At the r2SCAN-D4//ωB97X-D3(BJ) level, the gas-phase dissociative ionization e⁻ + OtBu → tBu⁺ + O + 2 e⁻ (parent molecule: tert-butoxyl radical) (remark: not checked against measurements) shows a thermochemical threshold energy at 0 K of 10.68 eV.

At the RPBE//rev-vdW-DF2 level, the reaction Al(CH3)* → Al* + CH3* on Al/Sc-terminated Al3Sc(111) precovered with 9.5 C per nm² (1.16 nm² cell) (remark: this method puts whole depositions too far uphill; the surface itself rearranges; the layer rearranges into a higher form than its reference, and a lower one may exist; the layer rearranges into a lower form than its reference; an adsorbed state may be short-lived; the layer has a lower arrangement that the search missed; may include a further rebuilding of the surface; the products may have a lower form, or attract) shows a reaction energy (each species adsorbed separately) of 1.18 eV.

According to ωB97M-V//ωB97X-D3(BJ), the TiCl2Br + Br⁺ dissociation channel of isolated TiCl2Br2⁺ (remark: not checked against measurements; unsure, as CCSD(T) disagrees) has a dissociation energy at 0 K of 4.11 eV.

At the RPBE level, Ir(111)-supported Au3 cluster (not reacted with the substrate) (remark: the same calculation in r2SCAN+rVV10 missed its lab check) shows an energy of the heaped or upright form less the flat-lying form of 0.30 eV.

According to HSE06 hybrid DFT, tantalum at the titanium position (Ta_{Ti}) in rutile titania in P42/mnm (remark: a further charge may be stable; this method missed its lab check) has a highest stable charge of 1 e and a lowest stable charge of 0.00 e.

At the r2SCAN meta-GGA level, Li2PtIn in F-43m (remark: not checked against measurements) shows a Fermi surface area summed over both spins of 32.3 Å⁻², a mean Fermi velocity of 10.0 ×10⁵ m/s and a density of states at the Fermi level of 0.339 states/(eV atom).

According to ωB97M-V//r2SCAN+rVV10, AlMe2Cl adsorbed on fluorinated bixbyite Y2O3(111), with 3.1 bridging F per nm² (intact molecule, surface coverage 0.52 nm^-2) (remark: not checked against measurements; counts from the monomer, though the vapour can be largely dimers) has an adsorption energy (negative if bound) of -3.07 eV.

At the r2SCAN-D4//ωB97X-D3(BJ) level, the gas-phase dissociative electron attachment e⁻ + Ta(NtBu)(NEtMe)3 → Ta(NtBu)(NEtMe)2⁻ + NEtMe (remark: not checked against measurements) shows a thermochemical threshold energy at 0 K of 3.31 eV.